| Formula | System | Theory | Remark | Result |
|---|---|---|---|---|
| AlH(CH$_{3}$)$_{2}$* dissociation into Al(CH$_{3}$)$_{2}$* and H* on Al-terminated Al$_{3}$Ta(110) with 7.2 preadsorbed Br atoms per nm² | lateral cell area: 1.4 nm² | rev-vdW-DF2 | the layer has a lower arrangement that the search missed; the barrier may be too high, as the path starts above the reactants' lowest state; the saddle has no imaginary mode on a rigid slab; the surface itself rearranges; counts from the reactant's rearranged layer; the top may be too high, as its layer is in a higher form than the reactant's; may include a further rebuilding of the surface | Al-H bond length in the transition state (breaking bond) 2.10 Å; total net Bader charge of the adsorbed species in the TS geometry 0.22 e; ZPE correction to the forward barrier -0.07 eV |
| reduced-density amorphous InGaZnO$_{4}$ (ρ = 4.75 g cm⁻³) | O atom (bonded to 1 In, 1 Ga and 1 Zn; 3.15 Å from the defect) at an O vacancy holding one H (charge +1; as H on metal; the missing O was bonded to 2 In and 1 Ga; nearest metals Ga at 1.7 Å, In at 2.2 Å, In at 2.3 Å, Ga at 3.0 Å and Zn at 3.1 Å) | LAK on r²SCAN geometries | such values missed their lab check; a learned potential made the glass | ¹⁷O quadrupole coupling C_Q (eQV_zz/h) 5.22 MHz |
| gas-phase reaction AlCl3 + HBr → AlBrCl2 + HCl | - | PBE0-D3(BJ)//ωB97X-D3(BJ) | - | ΔH of reaction at 298 K -0.1 kJ mol⁻¹ |
| Co(tmeda)Cl$_{2}$* + SiH$_{3}$* → Co(tmeda)Cl* + SiH$_{3}$Cl* on the Si-terminated CoSi$_{2}$(111) surface | tmeda: tetramethylethylenediamine | rev-vdW-DF2 | this method puts whole depositions too far uphill | reaction energy at infinite separation of the adsorbed species 0.20 eV |
| dimerized Si(100)-(2×1) with one terminal Si-H bond per dimer atom | etch step H2O2(g) → H2O (near the surface, with no covalent bond to it) + O (on the site's neighbour Si and a further Si), with the surface's Si-Si and P-Si parted (the first reaction of H2O2 near the Si-Si back bond of (*Si)2(*SiH)SiH; doped with P; P in place of a subsurface Si, two bonds from the site), 1.18 nm² slab model | transition-state theory on RPBE//r²SCAN+rVV10 | r2SCAN+rVV10 missed its lab check on barriers; a state is metallic, and so sensitive to the k-mesh; another bond may react more easily; for very heavy doping, and the dopant's effect is uncertain by about 0.1 eV | common logarithm of the rate in s⁻¹ per empty site for crossing the barrier from the gas at 1 Torr and 25 °C -2.4; common logarithm of the rate in s⁻¹ per empty site for crossing the barrier from the gas at 1 Torr and 250 °C 0.2; common logarithm of the rate in s⁻¹ per empty site for crossing the barrier from the gas at 1 Torr and 600 °C 1.9 |
| rock salt Al0.75Sc0.25N with Ca on 4.17% of the cation sites and Si on 4.17% of the cation sites | stress-free, one quasi-random Al32Sc12Si2Ca2N48 cell | DFT-r2SCAN | the same calculation in r2SCAN+rVV10 missed its lab check | energy relative to the wurtzite-type (B4) structure 246.7 meV per formula unit |
| reaction WH2Cp2(g) + 10 O2(g) → W(s) + 10 CO2(g) + 6 H2(g) | - | r²SCAN+rVV10//rev-vdW-DF2 | this method missed its lab check, putting depositions too far uphill | electronic energy change of the reaction, ΔE -40.05 eV; ΔG$_{rxn}$ (200 °C, each gas at 1 bar) -43.30 eV; ΔG$_{rxn}$ (300 °C, each gas at 1 bar) -43.85 eV; ΔG$_{rxn}$ (400 °C, each gas at 1 bar) -44.43 eV |
| reaction Mo(PhEt)* + O* → Mo(cyclo[C(CHCH3)CHCHCHCHCH])* + OH* on Mo(321) | PhEt: ethylbenzene | harmonic transition-state theory on optB88-vdW//rev-vdW-DF2 | the same calculation in rev-vdW-DF2 missed its lab check on barriers; an adsorbate's ring lies on the surface, and has nearly left its metal | log10 of the forward rate constant in site⁻¹ s⁻¹ at 200 °C and unit coverages -4.4; log10 of the forward rate constant in site⁻¹ s⁻¹ at 300 °C and unit coverages -1.3; log10 of the forward rate constant in site⁻¹ s⁻¹ at 400 °C and unit coverages 0.9 |